DFT results

Calculations on the Si-terminated C49-TiSi2(021) slab (cell edges a < c < b) with adsorbed SiI3 with rev-vdW-DF2 (remark: the surface itself rearranges; an adsorbate has partly split; some starts fell apart, so it may be short-lived) yield a shortest adsorbate-to-substrate Si–Ti bond distance of 2.61 angstrom.
Calculations on the reaction H2* → 2 H* on Al-terminated γ-TiAl(110) precovered with 10.2 CH3 per nm² (1.37 nm² cell) with optB88-vdW//rev-vdW-DF2 (remark: the same calculation in rev-vdW-DF2 missed its lab check on clean surfaces' barriers; the layer has a lower arrangement that the search missed; the surface itself rearranges; counts from the reactant's rearranged layer; may include a further rebuilding of the surface) yield an Ea,app (from the gas-phase reactant) of 1.24 eV and a transition-state destabilisation relative to the clean surface, both energies referenced to the gas (positive = less stable) of 0.36 eV.
With DFT (r2SCAN), we obtain for aluminum substituting for zirconium neighboring carbon substituting for oxygen in ordered Hf0.5Zr0.5O2 (Pc, monoclinic) (polar orthorhombic phase, Hf and Zr in alternate (001) planes, charge +3, at a 3-fold site of O, C1 symmetry, atom: the defect's C, with 2 O and 1 Al as neighbours) an on-site force constant along the stiffest axis (all other atoms fixed) of 56.1 eV/Å², a middle eigenvalue of the on-site force-constant matrix with all other atoms held fixed of 48.5 eV/Å² and an on-site force constant along the softest direction (all other atoms fixed) of 11.9 eV/Å².
Calculations on an O atom (bonded to 3 In and 1 Ga; 3.26 Å from the defect) at an O vacancy holding one H (charge -1; as H on metal; the missing O was bonded to 2 In and 2 Ga; nearest metals In at 1.8 Å, Ga at 2.0 Å, In at 2.1 Å, Ga at 2.5 Å and Ga at 3.7 Å) in amorphous indium-gallium oxide (1:2 In:Ga) with HSE06 on r²SCAN geometries (remark: such values missed their lab check; a learned potential made the glass; metals trap two of the electrons, and in HSE06 such forms are almost never as stable as charge +1) yield an electric quadrupole coupling constant C_Q of the O-17 nucleus of 2.96 MHz.
Calculations on a single Ge-for-Ni substitution 3.3 Å under the mixed Ni–Si termination of NiSi(010) (indexed with b < a < c) with rev-vdW-DF2 (remark: this method missed its lab check on pure metals) yield an E_f(Ge_Ni) vs. solid Ge and FM bulk Ni of 3.03 eV and a segregation energy E_seg with respect to the same type of site at a depth of 5.0 Å (negative if this site is favoured) of -0.11 eV.
Calculations on an ordered monolayer of the phosphonic acid C10H6F17O3P (R-PO(OH)2 → RPO3H* + H*, R = 1H,1H,2H,2H-perfluorodecyl, H* on a surface anion) on clean AlN(10-10) surface with r²SCAN+rVV10 on rev-vdW-DF2 geometries (remark: this kind of calculation missed its lab check; at one density or more, protons moved, so the layer isn't quite the equation's product) yield a SAM packing density with the lowest energy per adsorbate (2.16 vs 2.59 vs 3.24) of 3.24 molecules/nm².
With RPBE//r²SCAN+rVV10, we obtain for the reaction GeH3* → GeH2* + H* (decomposition of an adsorbed fragment; the group's H moves to a surface Si atom that is two bonds from its site) at the two atoms of one dimer (Si-GeH3 and Si-H) on otherwise clean Si(001)-(2×1) with one subsurface Ge atom directly below the reaction site (2.36 nm² surface cell) (remark: r2SCAN+rVV10 missed its lab check on barriers; a lower path may exist; may be too high, as neighbouring dimers tilt alike at a saddle) a reaction barrier of 0.82 eV and a backward reaction barrier of 0.20 eV.
With rev-vdW-DF2, we obtain for the band of the umbrella of CH3 bonded to O (2 modes per cell) at the reacting site after the step N-H* + Si(nPr)(OMe)3 → N-Si(nPr)(OMe)2* + MeOH on (0001) face of beta-Si3N4 carrying 6.0 NH2 sites and 6.0 NH sites per nm² (cell area 1.5 nm²) (remark: such values missed their lab check in r2SCAN+rVV10; the product may have lower forms) an intensity-weighted average harmonic wavenumber of 1426 cm⁻¹.
With DFT (r2SCAN), we obtain for an O atom (bonded to 2 In and 1 Zn; 2.88 Å from the defect) at an O vacancy holding one H (charge +1; as H on metal; the missing O was bonded to 3 In and 1 Zn; nearest metals In at 1.9 Å, In at 2.3 Å, In at 2.3 Å, Zn at 2.7 Å and In at 3.3 Å) in amorphous indium-zinc oxide (2:1 In:Zn) (remark: not checked against measurements; a learned potential made the glass; without the cell's charged background, about 0.2 eV higher per unit of positive charge; with the core hole its sign may differ) a ΔEB(O 1s, initial state) with respect to the pristine-film O average of -0.55 eV and an initial-state O 1s core-level binding energy shift relative to the same atom in the defect-free structure of 0.15 eV.
Calculations on the reaction Rh(acac)(cod)* → Rh(acac)* + cod* on Rh(211) precovered with 11.2 B per nm² (1.78 nm² cell, acac: acetylacetonate, cod: 1,5-cyclooctadiene) with harmonic transition-state theory on RPBE//rev-vdW-DF2 (remark: the barrier may be far too high, as the path may not begin at the reactant's lowest pose; DFT didn't follow the whole path; may be too fast, as any rise to the separated fragments isn't counted) yield a reactive sticking coefficient at 300 °C (log10) of -17.4.
With optB86b-vdW, we obtain for a bilayer of GaSe-type Ga2SeTe (Te-Ga-Ga-Se from the bottom) on SnSe2 in AbC BccB stacking (sites lettered from the bottom, anions in capitals, strained to a common lattice) (remark: not checked against measurements; rough, as the gap is nearly or fully closed; a negative gap means that bands overlap) a calculated Eg of -0.03 eV.
With PBEsol on HSE06 geometries, we obtain for Ba on Hf's site next to interstitial H in monoclinic HfO2 (P21/c) (charge 0, spin 1/2, about C1 symmetry, nucleus: Hf with 7 O at 1.98 to 2.35 Å, 2.28 Å from the atom with the most spin) (remark: this charge is never the stable one) a Voronoi spin population of the atom of -0.009 electrons.
With RPBE//rev-vdW-DF2, we obtain for dissociation of adsorbed Mo(CO)4 into adsorbed Mo(CO)3 and CO on the (110) surface of tetragonal MoSi2, Mo/Si-terminated (remark: this method puts whole depositions too far uphill; a ligand is bound by another atom than usual) an energy change of the surface reaction, each species adsorbed on its own of -0.52 eV.
Calculations on a Ga atom (bonded to 4 O; 2.69 Å from the defect) at an O vacancy with one H 2.3 Å away (charge -1; as H on metal; the missing O was bonded to 2 Ga and 1 Zn; the metals nearest to the vacant site are Zn at 1.2 Å, Ga at 1.7 Å, Ga at 2.5 Å, Ga at 3.0 Å and Ga at 3.1 Å) in amorphous gallium-zinc oxide (2:1 Ga:Zn) with DFT (r2SCAN) (remark: not checked against measurements; a learned potential made the glass; metals trap two of the electrons; without the cell's charged background, about 0.2 eV higher per unit of positive charge; with the core hole its sign may differ) yield a ΔEB(Ga 1s, initial state) with respect to the pristine-film Ga average of 0.07 eV and an initial-state Ga 1s core-level binding energy shift relative to the same atom in the defect-free structure of -0.09 eV.
Calculations on lanthanum substituting for tantalum in Ta2N (tantalum heminitride) (P-31m, trigonal) (chemical potentials bounded by the elemental phases or spontaneous vacancy formation, competing compounds not considered) with RPBE on r²SCAN geometries (remark: not checked against measurements) yield a dissolution energy of La from bulk La (Ta-rich) of 2.85 eV and a dissolution energy of La from bulk La (N-rich) of 1.68 eV.
With r²SCAN-D4//ωB97X-D3(BJ), we obtain for the bimolecular gas-phase exchange TiF4 + SnCl4 → TiClF3 + SnCl3F (remark: not checked against measurements) a TS enthalpy at 298 K relative to separated reactants (singlet pathway, step 1 of 2) of 19.0 kJ/mol.
Calculations on CdTe (cadmium(II) telluride) (F-43m, cubic) (sheared along [110] on (001), cell otherwise free to relax) with DFT (r2SCAN) yield a strain normal to the shear plane at 36.8% shear strain of 9.2 % and a strain normal to the shear plane at 38.5% shear strain of 12.1 %.
With DFT (r2SCAN), we obtain for a Zn atom (bonded to 4 O; 3.10 Å from the defect) at an O vacancy holding two H (charge 0; as two H on metals; the missing O was bonded to 1 Ga and 3 Zn; nearest metals Ga at 1.8 Å, Zn at 2.1 Å, Zn at 2.2 Å, Zn at 3.1 Å and Zn at 3.2 Å) in amorphous gallium-zinc oxide (1:2 Ga:Zn) (remark: such values missed their lab check; a learned potential made the glass; includes a lasting rearrangement of the glass) a QCC C_Q for Zn-67 of -32.9 MHz and an electric field gradient asymmetry parameter of 0.59.
Calculations on an O atom (bonded to 1 In and 2 Ga; to 1 In and 3 Ga without the defect; 2.90 Å from the defect) at an O vacancy (charge +2; the missing O was bonded to 2 In and 1 Ga; nearest metals In at 2.1 Å, In at 2.4 Å, Ga at 2.8 Å, Ga at 3.1 Å and Zn at 3.3 Å) in amorphous phase of In-Ga-Zn-O with 2:3:1 cation stoichiometry with HSE06 on r²SCAN geometries (remark: such values missed their lab check; a learned potential made the glass; includes a lasting rearrangement of the glass) yield an electric quadrupole coupling constant C_Q of the O-17 nucleus of -3.40 MHz.
Calculations on an indium substitutional neighboring a platinum substitutional in diamond cubic elemental silicon (Fd-3m, cubic) (total magnetic moment 1 μB for q = 0 and 0 μB for q = -1) with DFT (r2SCAN) yield a generalized coordinate change ΔQ, charge states 0/-1 of 2.71 amu^½ Å and a largest shift in atomic position between the relaxed 0 and -1 charge states of 0.14 angstrom.
Calculations on an In atom (bonded to 5 O; to 6 O without the defect; 2.81 Å from the defect) at an O vacancy (charge 0; the missing O was bonded to 4 In; nearest metals In at 2.0 Å, In at 2.1 Å, In at 2.3 Å, In at 2.8 Å and In at 3.4 Å) in glassy In2O3 with DFT (r2SCAN) (remark: not checked against measurements; a learned potential made the glass; the structure isn't a minimum in HSE06; it may ionize in a larger cell; with the core hole its sign may differ) yield a ΔEB(In 1s, initial state) with respect to the pristine-film In average of 0.14 eV and an initial-state In 1s core-level binding energy shift relative to the same atom in the defect-free structure of 0.19 eV.
With HISS, we obtain for substitutional In on an Hf site near the amorphous HfO2/amorphous In3GaZn2O8 interface (2.1 Å from interface 1 in a-HfO2, coordinated by 8 O) (remark: one site in one model; a metastable level in HSE06; involves a charge at which the stack's own anions bond to each other; the same calculation in HSE06 missed its lab check) an E(+1/0) − EV, with EV of amorphous In3GaZn2O8 of 1.65 eV.
Calculations on a Zn atom (bonded to 4 O; 3.67 Å from the defect) at an O vacancy (charge +2; the missing O was bonded to 1 Ga and 3 Zn; nearest metals Ga at 2.1 Å, Zn at 2.2 Å, Zn at 2.3 Å, Zn at 2.4 Å and Zn at 3.7 Å) in amorphous gallium-zinc oxide (1:1 Ga:Zn) with LAK on r²SCAN geometries (remark: such values missed their lab check; a learned potential made the glass) yield a QCC C_Q for Zn-67 of 33.1 MHz.
Calculations on vacancy-assisted beryllium migration in CoSi2 (cobalt disilicide) (Fm-3m, cubic) (occupying the Si lattice site, associated with a missing Si atom) with PBEsol on r²SCAN geometries (remark: not checked against measurements; an upper bound; activation energies built on it missed their lab check) yield a migration barrier in all three dimensions of 1.53 eV and an E_saddle,max (solute hops) − E_min (solute–vacancy pair) of 0.94 eV.
With DFT (r2SCAN), we obtain for a Si dangling bond (backed by three Si, a centre of the Pb family) with added Cl near the interface of Si2N2O/Si(001) (at a depth of 0.9 Å in the Si from interface 1) (remark: one site in one model; the site was built around H, so may be tight; a lower structure may be missing; not checked against measurements) a ΔE_pass (molecular Cl2 reference, EF at Si midgap, negative if exothermic) of -1.48 eV and an energy change on passivation by HCl, giving off 1/2 H2, with the Fermi level at the centre of the silicon band gap (negative if energy is released) of -0.51 eV.
With harmonic transition-state theory on optB88-vdW//rev-vdW-DF2, we obtain for the reaction Ru(Me-amd)2(CO)2* → Ru(Me-amd)2(CO)* + CO* on Ru(0001) precovered with 3.8 NH per nm² (1.59 nm² cell, Me-amd: N,N'-dimethylacetamidinate) (remark: the same calculation in rev-vdW-DF2 missed its lab check on clean surfaces' barriers; may be too fast, as any rise to the separated fragments isn't counted) a log10 of the forward rate coefficient in s⁻¹ at 200 °C of 9.9, a log10 of the forward rate coefficient in s⁻¹ at 300 °C of 10.5, a log10 of the forward rate coefficient in s⁻¹ at 400 °C of 10.9 and a log10 of the reactive sticking probability at 300 °C, assuming no blocking by the layer of 0.0.
Calculations on the loss of H⁺ from the neutral complex [WO2(C2H4NO2)(C2H5NO2)(OH)] to give [WO3(C2H4NO2)(C2H5NO2)]⁻ in water (ligand, in any protonation state: glycinate) with r²SCAN-D4/SMD//B3LYP-D4 with no outer waters and a literature proton hydration energy (remark: the same calculation in ωB97M-V/SMD missed its lab check; the method's mean absolute error on like measurements is 4.0 log units) yield a pKa (25 °C) of 4.9.
With rev-vdW-DF2 on r²SCAN+rVV10 geometries, we obtain for the reaction Mg-O + NH3 → Mg-NH2 + H-O of one molecule with one Mg-O bond in MgSiO3 with an amorphous structure (for one 1.91 Å bond chosen for a low-energy transition state, attacked Mg bonded to 5 O, leaving O bonded to 1 Si and 2 Mg at 88° and 170° to that bond) (remark: barely checked against measurements; a learned potential made the glass; other bonds change too; probably about 0.2 eV too low, to judge by coupled cluster on molecules; the search is unsure in glasses with a metal; the attacked bond doesn't fully break) an energy of the activated complex relative to the free gas and the bare glass of 0.03 eV.
With DFT (r2SCAN), we obtain for an O atom (bonded to 2 Ga and 1 Zn; 3.78 Å from the defect) at an O vacancy (charge +2; the missing O was bonded to 2 Ga and 1 Zn; nearest metals Ga at 2.0 Å, Zn at 2.5 Å, Zn at 3.1 Å, Ga at 3.2 Å and Zn at 3.4 Å) in amorphous phase of In-Ga-Zn-O with 1:3:6 cation stoichiometry (remark: not checked against measurements; a learned potential made the glass; includes a lasting rearrangement of the glass; without the cell's charged background, about 0.2 eV higher per unit of positive charge; with the core hole its sign may differ) a ΔEB(O 1s, initial state) with respect to the pristine-film O average of 0.42 eV and an initial-state O 1s core-level binding energy shift relative to the same atom in the defect-free structure of 0.56 eV.
Calculations on one Br atom captured by the Rh monovacancy in RhSi (rhodium monosilicide) (Pnma, orthorhombic) with r²SCAN+rVV10 on rescaled r²SCAN geometries (remark: not checked against measurements; the lowest interstitial has a host atom off its site, which may take a high barrier to reach; the small cell strains the interstitial, raising its energy) yield a log₁₀(N_vac/N_host) for a trapped Br fraction of 0.5 at T = 100 °C of -46.7, a log₁₀(N_vac/N_host) for a trapped Br fraction of 0.5 at T = 400 °C of -25.8 and a log₁₀(N_vac/N_host) for a trapped Br fraction of 0.5 at T = 800 °C of -16.0.
With hybrid DFT (HSE06), we obtain for iodine substituting for tellurium in rhombohedral bismuth(III) telluride (site 3a, first shell 6 × Bi at 3.27 Å on average, μi = μi(elemental)) (remark: not checked against measurements) a defect formation enthalpy with the Fermi energy at midgap of -0.17 eV, a q minimizing the formation energy E_f(q) at EF = Eg/2 above the VBM of 1 e and a defect formation energy at the valence band maximum (q = +1) of -0.60 eV.
Calculations on w-GaN:Gd with Gd at 33.3% of cation sites (film orientation (0001), biaxial strain +3%, one Ga32Gd16N48 SQS, switching path: uniform, via layered hexagonal) with r²SCAN+rVV10 yield a half of the polarisation reversal 2P_s along the c-axis of 93.0 μC/cm², a mean displacement of the anion sublattice relative to the cation sublattice of 1.027 angstrom and an effective charge of an anion over its travel of -3.13 e.